DFT results

According to r2SCAN, an Y atom occupying a Ba lattice site in Ba2Ag3Sn5 (space group C222, no. 21) (site fraction 1/6) has a unit cell dimension a of 7.105 Å, a b-axis lattice constant of 7.302 Å, a unit cell dimension c of 11.00 Å, a doped-site bond distance d_avg, averaged over the 17 nearest neighbours of 3.768 Å and a change in cell volume per atom of -1.137 %.
At the r2SCAN level, Pd7Ag5 (space group Pmm2, no. 25) shows a unit cell dimension a of 2.806 Å, a b-axis lattice constant of 8.409 Å and a unit cell dimension c of 8.028 Å.
At the PBEsol level, As substituting for Bi in InBi (space group P4/nmm) (1 in 16) shows a unit cell dimension a of 4.875 Å, a unit cell dimension c of 4.873 Å, a doped-site bond distance d_avg, averaged over the 4 nearest neighbours of 2.837 Å and a change in cell volume per atom of -1.088 %.
At the r2SCAN level, a Ta atom occupying a Ti lattice site in Hf2TiSiC4 (space group P3m1, no. 156) (site fraction 1/4) shows a unit cell dimension a of 3.398 Å, a unit cell dimension c of 11.09 Å, a doped-site bond distance d_avg, averaged over the 4 nearest neighbours of 2.044 Å and a change in cell volume per atom of 0.388 %.